Computed values

a bilayer of PtSSe (Se-Pt-S from the bottom) on GaS in AbbA BcA stacking, sites lettered from the bottom, anions in capitals, strained to a common lattice by DFT-LDA (remark: not checked against measurements) -> energy of the valence band top measured from the vacuum level above -6.481 eV, E_C − E_vac,top -4.951 eV
parallel-stacked bilayer MoSi₂N₄ (AbBcBbA BcCaCcB), compressed along the stacking direction at 1 GPa, stacking written bottom first, anions in caps by DFT-LDA (remark: not checked against measurements) -> energy of the valence band top measured from the vacuum level above -5.342 eV, E_C − E_vac,top -3.805 eV
anti-aligned MgCl₂-on-PtSe₂ bilayer in the AbC AcB registry, stacking order: bottom → top, anions: uppercase, in-plane lattices: strained to match by rev-vdW-DF2 (remark: not checked against measurements) -> energy of the valence band top measured from the vacuum level above -5.598 eV, E_C − E_vac,top -4.314 eV